{"compound": "InSn3", "space_group": "I4/mmm", "method": "LDA", "remark": "doubtful: it includes the strain energy of another functional's geometry", "alloy formation energy referenced to the I4/mmm phases of indium and tin [meV/atom]": 4.033}
{"compound": "Mg3Zn5S8", "space_group": "Pm", "system": "neutral Mg vacancy (site 3 of 3), 32-atom cell", "method": "r2SCAN", "maximum spin magnetic moment on a single atom [μB]": 0.388}
{"compound": "BN", "space_group": "#187", "system": "isolated sheet, thickness of 2 layers", "method": "PW91", "harmonic average of the effective mass of holes over crystal directions [mₑ]": 1.256}
{"compound": "(0001) hcp Lu surface", "system": "8.0 Å thick film", "method": "r2SCAN+SOC", "E_vac − E_F [eV]": 3.37, "experiment": "Lu (hcp, P63/mmc): work function 3.3 eV"}
{"compound": "CuZnSSe", "space_group": "P3m1", "system": "(11-20) surface, 7.6 Å film", "method": "PBEsol", "E_vac − E_F [eV]": 5.71}
{"compound": "Mo2SSe2Te", "space_group": "#156", "system": "substitutional phosphorus impurity at the tellurium site (site 2 of 2), 1 out of 6", "method": "r2SCAN+D3(BJ)", "unit cell dimension a [angstrom]": 3.317, "c [angstrom]": 25.96, "mean dopant-site bond length (CN = 3) [angstrom]": 2.432, "volumetric strain based on volume per atom [%]": -1.362}
{"compound": "YSc2N3", "space_group": "#10", "method": "PET-MAD-S 1.6 (machine-learned potential)", "incompressibility [GPa]": 171}
{"compound": "MgAg2Al", "space_group": "Fm-3m", "system": "Pd substituting for Ag, 1 in 16", "method": "PBE", "electronic density of states near the Fermi level (within about 0.4 eV) [states/eV per atom]": 0.235}
{"compound": "Li4GeO4", "space_group": "#63", "method": "MACE-MPA-0 (machine-learned potential)", "E_f [eV per atom]": -2.11}
{"compound": "(010) ordered Hf0.5Zr0.5O2 surface", "space_group": "#14", "system": "9.8 Å thick film", "method": "PBE", "IP [eV]": 7.62}
{"compound": "PbGe", "space_group": "F-43m", "system": "neutral Ge-on-Pb antisite, 32-atom cell", "method": "r2SCAN", "electronic density of states near the Fermi level (within about 0.4 eV) [states/eV per atom]": 0.172}
{"compound": "CuZnO2", "space_group": "P3m1", "system": "neutral Zn vacancy, 36-atom cell", "method": "LDA", "electronic density of states near the Fermi level (within about 0.4 eV) [states/eV per atom]": 0.782}
{"compound": "Ga2AlAs2Sb", "space_group": "Imm2", "method": "PBE", "calculated largest gap near E_F [eV]": 0.480, "calculated energy gap between occupied and unoccupied states [eV]": 0.480}
{"compound": "BaSrTi2O6", "space_group": "#99", "system": "neutral oxygen vacancy defect (site 3 of 4), supercell size: 30 atoms", "method": "PBE", "average outward displacement of the defect's nearest neighbors [angstrom]": 0.138, "largest displacement of a host atom [angstrom]": 0.195}
{"compound": "(110) rutile HfO2 surface", "space_group": "#136", "system": "6.9 Å thick film", "method": "revPBE", "IP [eV]": 7.29}
{"compound": "MoGeSi", "space_group": "#107", "method": "PW91", "remark": "doubtful: it includes the strain energy of another functional's geometry", "E_f [eV per atom]": -0.25}